Simulation summary

formula, symmetry, system, functional, remark, result
HfPdSi, "Pnma, orthorhombic", "(010) face, 9.7 Å slab", SCAN, -, work function 4.51 eV
pyrite-type PtP2, "Pa-3, cubic", "(001) face, 5.7 Å slab", PBE, doubtful: it includes the strain energy of another functional's geometry, surface energy γ 1.17 J/m2